Simulation summary

Crystal & Symmetry & System & Method & Remark & Electron affinity χ [eV] \\
\hline
Al3BNP3 & Cm & (010) surface, 5.2 Å film & r2SCAN+D4 & - & 4.9 \\
SnW$_4$S$_{10}$ & Cm & isolated sheet, 2 layers & HISS & doubtful & 5.7 \\
PbCa$_3$H$_2$ & Cmcm & (1 1 0)-oriented surface, 20.8 Å film & DFT-PBEsol & - & 2.9 \\
PbGeI4 & C2/m & sheet, 4 layers & DFT (LDA) & - & 4.3 \\
Sr3Ga2O6 & I4/mmm & (101) surface, 11.3 Å film & vdW-DF2 & - & 3.6 \\
1T-HfS2 & P-3m1 & sheet, 1 layer & MS2 & - & 5.1 \\
CrCu$_2$S$_4$ & - & isolated sheet & DFT-HSE06 & - & 4.7 \\
CrLiRb$_2$Br$_6$ & P-3m1 & (10-10)-oriented surface, 6.3 Å film & DFT (LDA) & - & 3.9 \\
Bi$_2$SSe$_2$ & R3m & isolated sheet, 2 layers & DFT (LDA) & doubtful & 5.9 \\
Ga$_2$InSc$_2$N$_5$ & C2/m & (1 0 0)-oriented surface, 10.4 Å film & TASK & - & 3.7 \\
PdRbCsSe$_2$ & Imm2 & (0 1 0)-oriented surface, 19.0 Å film & DFT-HSE06 & - & 3.3 \\
Sc2Zr2O7 & C2/m & (010) surface, 4.4 Å film & DFT-HSE06 & - & 1.9 \\